Computed values

intermetallic Sr2PdZn3 (space group Pmm2) was studied in DFT-r2SCAN, where its interband part of Im ε(ω) at a photon energy of 0.5 eV equals 57, its interband part of Im ε(ω) at a photon energy of 0.75 eV equals 36, its interband part of Im ε(ω) at a photon energy of 1 eV equals 25, its interband part of Im ε(ω) at a photon energy of 1.25 eV equals 17, its interband part of Im ε(ω) at a photon energy of 1.5 eV equals 12 and its interband part of Im ε(ω) at a photon energy of 2 eV equals 7.3. NaLiLa2Ti4O12 (space group P1) was studied in DFT-r2SCAN, where its effective mass of holes in a direction inclined at 2° to [1−10] equals 1.7 m₀, its effective mass of holes in a direction inclined at 2° to [110] equals 2.2 m₀ and its hole effective mass perpendicular to the ab plane equals 43 m₀. Eu2BiVO6 (europium bismuth vanadium oxide) (space group Cmc2_1) was studied in DFT-r2SCAN, where its 5d orbital population per Eu atom (occupied states) equals 0.9, its barycentre of the filled part of the Eu 5d band referenced to the valence band edge Ev equals -5.68 eV, its 4f orbital population per Eu atom (occupied states) equals 6.8, its barycentre of the filled part of the Eu 4f band referenced to the valence band edge Ev equals -0.33 eV, its 6s orbital population per Bi atom (occupied states) equals 1.7 and its barycentre of the filled part of the Bi 6s band referenced to the valence band edge Ev equals -10.85 eV. Within DFT-r2SCAN, intermetallic Y3ScIr4 (space group P4/mmm) is found to have a N(EF) including spin-orbit coupling of 0.29 per eV per atom and an atomisation energy per atom including spin-orbit effects of 6.11 eV/atom. Within DFT-r2SCAN, intermetallic V3Ru (space group Cmcm) is found to have a g(EF) of 0.48 per eV per atom. Mg2Pd7Sb2 (magnesium palladium antimonide) (space group Imm2) was studied in DFT-r2SCAN, where its 4d orbital population per Pd atom (occupied states) equals 9.5, its band center ε_4d − EF of occupied Pd states equals -3.06 eV, its 5s orbital population per Sb atom (occupied states) equals 1.6, its band center ε_5s − EF of occupied Sb states equals -10.41 eV, its 5p orbital population per Sb atom (occupied states) equals 3.4 and its band center ε_5p − EF of occupied Sb states equals -4.44 eV. intermetallic Nb3Ga2 (space group P4/mbm) was studied in DFT-r2SCAN, where its R(450 nm) equals 48 %, its R(550 nm) equals 50 %, its R(633 nm) equals 51 % and its R(650 nm) equals 51 %. Within DFT-r2SCAN, intermetallic PrNiGa (space group Pnma) is found to have a shear modulus of 30.9 GPa, a Young's modulus (Y) of 82.4 GPa, a Poisson's coefficient ν of 0.33, a density ρ of 7.75 g/cm3, an inverse volume compressibility of 82.3 GPa and a universal anisotropic index of 0.35.